DFT results

According to PBEsol, RuPt3 (Cmmm) has an electronic DOS in a window of about ±0.2 eV centered on the Fermi energy of 1.524 states/eV per atom, an average vF of 3.142 10⁵ m/s, a ħω_p (directional average) of 6.547 eV and a mean ρ0 × λ over crystal directions of 4.817 10⁻¹⁶ Ω m².
At the LDA level, MgCdHg2Se4 (I-42m) shows an elastic stiffness coefficient c33 of 62.13 GPa, an elastic stiffness coefficient c44 of 17.34 GPa, a Poisson's ratio (Voigt–Reuss–Hill average) of 0.405, a longitudinal wave velocity of the polycrystalline aggregate of 3.362 km s⁻¹, a polycrystalline shear wave velocity of 1.344 km s⁻¹ and a ΘD (elastic) of 150.3 K.
At the SevenNet-l3i5 (machine-learned potential) level, MgSc3O (Pmmm) (remark: doubtful: it relaxed to a cell whose proportions differ from the given one's by over 8%; without LO-TO splitting) shows a highest Γ-point phonon frequency of 384 cm-1.
At the DD-RSH-CAM level, Rb2Sc2F4Br3Cl (I4mm) (-3% biaxial strain in the (001) plane) shows a calculated min. direct gap of 7.794 eV.
At the r²SCAN level, ordered Hf1.5Zr0.5InC (P3m1) shows an electronic DOS in a window of about ±0.2 eV centered on the Fermi energy of 0.245 states/eV per atom.
According to r²SCAN, ordered In0.5Al0.5Sb (P3m1) (-2.25% biaxial strain in the (0001) plane) has a strain-induced change in total energy of 11.68 meV/atom and an average in-plane normal stress (+ tensile, − compressive) of -2.669 GPa.
According to PBEsol, Sn2Si3C3 (Pm) (+1% biaxial strain in the (100) plane, other dimensions held) has a lowest zone-center optical phonon frequency (negative if imaginary) of 71.47 cm-1.
At the rev-vdW-DF2+U level, spinel MgV2O4 (+1.6% uniaxial strain along [001]) (remark: not the ground state) shows a magnetization M of 0.57 Bohr magnetons per atom.